BEEF-vdW run on Y6Cu18ZnGa11 (space group R32) finished: density of states within about 0.4 eV of the Fermi level = 0.491 states/eV per atom
HISS run on In2MnZr2S6 (space group C2/m), (010) surface, 16.3 Å film (remark: not the ground state; doubtful: it includes the strain energy of another functional's geometry) finished: surface energy = 0.82 J/m2